DFT results

Crystal	Space group	Method	Root mean square atomic displacement (H, ∥ c, 298 K) [Å]	Root-mean-square displacement of hydrogen perpendicular to the c axis at 298 K [Å]
LaCaNaH$_{6}$	P3, No. 143	r²SCAN	0.161	0.167